DFT results

With r2SCAN+rVV10, we obtain for a substrate-free ZrO2 film 8 cation layers thick, cut parallel to the (112) plane of the tetragonal P42/nmc crystal (orientation given for a 3.6 × 3.6 × 5.2 Å bulk cell, each surface carrying 3 adsorbed HCl per 37 Å²) (remark: not checked against measurements; it may have no barrier to the lower form; only metastable) a tensile surface stress along the 5.08 Å in-plane lattice vector (compression negative) of -2.27 N/m, a surface stress perpendicular to the 5.08 Å cell edge (tensile positive) of -0.25 N/m and a magnitude of the surface shear stress along the 5.08 Å cell edge of 0.38 N/m. With harmonic transition-state theory on RPBE//rev-vdW-DF2, we obtain for the reaction Ru(chd)(CO)* → Ru(CO)* + chd* on Ru(0001) (chd: 1,3-cyclohexadiene) (remark: close to its periodic image, so may depend on the cell's size; DFT didn't follow the whole path) a log10 of the rate constant of the forward reaction in s⁻¹ at 200 °C of 3.9, a log10 of the rate constant of the forward reaction in s⁻¹ at 300 °C of 5.5, a log10 of the rate constant of the forward reaction in s⁻¹ at 400 °C of 6.6 and a lg(k_rev/s⁻¹) at 300 °C, site-normalised, unit coverages of 4.3. With HSE06 on r2SCAN geometries, we obtain for a Ga atom (bonded to 4 O; 2.56 Å from the defect) at an O vacancy (charge +2; the missing O was bonded to 1 In, 1 Ga and 2 Zn; nearest metals Zn at 2.1 Å, In at 2.5 Å, Ga at 2.6 Å, Zn at 2.7 Å and Zn at 3.5 Å) in amorphous phase of In-Ga-Zn-O with 4:2:3 cation stoichiometry (remark: such values missed their lab check; a learned potential made the glass; includes a lasting rearrangement of the glass) a ⁷¹Ga QCC (C_Q) of 27.3 MHz. Calculations on Ge-doped SnO2 (P42/mnm, 6.25% of Sn sites substituted, 1.7×10²¹ cm⁻³) (periodically doped with neutral impurities, r2SCAN cell parameters from before doping, excluding SOC) with TASK on r2SCAN geometries (remark: not checked against measurements) yield a conduction electron group velocity as a fraction of the undoped band's at the filling level for one electron per dopant atom, corrected for folding by the dopant superlattice of 1, an unfolded CB spectral weight at EF assuming 1 e⁻ per dopant of 98 %, a site-projected CB weight on Ge (at the filling level for 1 electron/dopant) of 4.0 % and a wavefunction weight of the undoped conduction band on the replaced atom, at the nominal Fermi level for one electron per impurity atom of 3.3 %. Calculations on silicon on the phosphorus site (Si_P) in ZB indium monophosphide (q = -1, n_def = 1 × 10²⁰ cm⁻³, no scattering by free carriers) with PBEsol (partly with r2SCAN force constants) + T-matrix and Boltzmann transport (remark: the same calculation in r2SCAN missed its lab check on dopants that give free carriers; the defect's scattering is probably a little low; the change in the bonds probably reaches beyond the atoms calculated) yield a κ_lat at 300 K with boundary scattering (L = 20 nm) of 4.19 W/(m·K), a κ_lat at 300 K with boundary scattering (L = 100 nm) of 10.3 W/(m·K) and a κ_lat at 300 K with boundary scattering (L = 1000 nm) of 23.5 W/(m·K). Calculations on an O atom (bonded to 2 In and 2 Zn; 3.80 Å from the defect) at an O vacancy (charge 0; the missing O was bonded to 3 In; nearest metals In at 1.7 Å, In at 2.1 Å, In at 2.4 Å, Ga at 2.9 Å and Ga at 3.5 Å) in amorphous InGaZnO4 quenched at 3 K/ps with DFT (r2SCAN) (remark: such values missed their lab check; a learned potential made the glass) yield an oxygen-17 quadrupolar coupling C_Q of -1.50 MHz and an EFG asymmetry parameter η of 0.23. With DFT (r2SCAN), we obtain for a Zn atom (bonded to 4 O; 3.30 Å from the defect) at an O vacancy holding one H (charge +1; as H on metal; the missing O was bonded to 1 In and 3 Zn; nearest metals Zn at 1.9 Å, Zn at 2.0 Å, Zn at 2.1 Å, Zn at 2.7 Å and In at 3.0 Å) in amorphous In-Zn-O with In:Zn = 1:1 (remark: such values missed their lab check; a learned potential made the glass; includes a lasting rearrangement of the glass; the sign means little, as η is near 1) a ⁶⁷Zn C_Q of -17.3 MHz and an EFG asymmetry parameter η of 0.94. Calculations on the second transition state for Si–O bond cleavage by aqueous F⁻ in the SiO2 cluster model Si(OH)F2-OSiH3 (3 further explicit waters, etchant at 1 mol/L, associative path; at this point: Si-O forms) with B3LYP-D4/C-PCM yield a Si-O bond distance (bond to the leaving group) of 1.668 Å, an absolute value of the imaginary frequency of 69 cm^-1, a r(Si–O, forming) of 2.787 Å and an angle between the forming bond and the leaving-group bond of 174 degrees. With scalar-relativistic r2SCAN, we obtain for an isolated Mg⁰–Te⁰ atom pair (in the lowest electronic state located) an energy of the second-lowest electron configuration found relative to the lowest at r = 0.25 Å of 0.65 eV, an energy of the second-lowest electron configuration found relative to the lowest at r = 0.45 Å of 0.02 eV, an energy of the second-lowest electron configuration found relative to the lowest at r = 0.5 Å of 0.49 eV, an energy of the second-lowest electron configuration found relative to the lowest at r = 0.6 Å of 0.07 eV, an energy of the second-lowest electron configuration found relative to the lowest at r = 2.2 Å of 0.95 eV and an energy of the second-lowest electron configuration found relative to the lowest at r = 2.4 Å of 0.46 eV. Calculations on a C atom (bonded to 3 H and Al; C-Al 1.99 Å; one of 2 alike) of intact adsorbed AlMe3 on α-cristobalite SiO2(101) slab with single (Q3) silanols at a coverage of 4.9 nm⁻² (surface coverage 0.61 nm⁻²) with r2SCAN+rVV10 yield a carbon–hydrogen bond length of 1.10 Å and a height relative to the topmost heavy atom of the surface before adsorption of 1.4 Å. With PBEsol ΔSCF on HSE06 geometries, we obtain for an O atom (bonded to 2 Si at 1.61 to 1.64 Å with an angle of 152°; 2.1 Å from the defect's centre; 0.9 Å into the amorphous SiO2 from the interface) at an O vacancy (charge 0; 0.3 Å into the Si from the interface) in a stack of SiO2/Si(001) stack (remark: atoms' shifts narrowly missed their lab check; one small model of the interface) an O 1s XPS peak shift toward higher binding energy from the average position inside the amorphous SiO2 before the defect is introduced of -0.97 eV, an oxygen 1s chemical shift excluding final-state screening, referred to the average photoemission line inside the amorphous SiO2 film without the defect of 0.04 eV and a core-hole relaxation contribution to the O 1s chemical shift vs. the defect-free a-SiO2 interior average of -1.01 eV. With ωB97M(2) with measured sublimation enthalpies, we obtain for the reaction AlH3(N(CH3)3)(g) + 1/2 [RhCl3]2(g) → Rh(s) + AlCl3(g) + N(CH3)3(g) + 3/2 H2(g) (remark: the same calculation in ωB97M-V missed its lab check) a ΔH_298K for the reaction of -5.22 eV.